Simulation summary

Q: What does revPBE give for a vanadium dopant on an Os site in rutile OsO<sub>2</sub> (1 of 8 replaced)?
A: The average DOS within approximately ±0.4 eV of the Fermi level is 0.714 states/eV per atom.

Task: estimate the PET-OMat-S+D3(BJ) (machine-learned potential) result for Si<sub>2</sub>GeN<sub>4</sub> (Fd-3m, no. 227).
Answer: mixing energy relative to Si<sub>3</sub>N<sub>4</sub> and Ge<sub>3</sub>N<sub>4</sub> in the Fd-3m structure -51.36 meV atom⁻¹

Task: estimate the DFT (PBE) result for trigonal CsTlI₂ (No. 164).
Answer: calculated band gap 2.88 eV

Task: estimate the DFT-LDA result for TiPtSi<sub>2</sub> (100) (Pmn2<sub>1</sub>, no. 31) (d<sub>slab</sub> = 6.0 Å).
Answer: average DOS within approximately ±0.2 eV of the Fermi level 0.626 states/eV per atom